First-principles data

compound  symmetry  theory  valence-band separation E$_{v1}$ − E$_{v2}$ [eV]
TbCuSnS3  P21/m  r2SCAN meta-GGA  0.06
Ra$_{4}$NpN$_{5}$  I4, No. 79  r2SCAN meta-GGA  0.34
Ruddlesden–Popper K3Cd2F7  I4/mmm  r2SCAN meta-GGA  0.00
C$_{20}$H$_{20}$F$_{4}$N$_{8}$O$_{10}$  P$\bar{1}$, No. 2  r2SCAN+rVV10  0.02
Cs2MgZn2S4  C2/m  r2SCAN+rVV10  0.00
LiBi$_{4}$Nb$_{3}$O$_{14}$  C2/c, No. 15  r2SCAN meta-GGA  0.00
Hg3Te2Br2  I213  r2SCAN+rVV10  0.03
ordered TlBr$_{0.5}$Cl$_{0.5}$  P4/mmm, No. 123  r2SCAN+rVV10  0.13